DFT results

DFT-PBE predicts that TaW2Mo2C5 [P-6m2, No. 187] (remark: doubtful: it includes the strain energy of another functional's geometry) has a relative energy vs. the P3m1 ordering with 7% heteroatomic pairs of 0.106 meV/atom.
PET-MAD-S 1.6 (machine-learned potential) gives ordered WSe0.5Te1.5 [P-6m2, No. 187] (P3m1 ordering, 0% unlike pairs) (remark: doubtful: it includes the strain energy of another functional's geometry) a relative energy vs. the P3m1 ordering with 7% heteroatomic pairs of -1.521 meV/atom.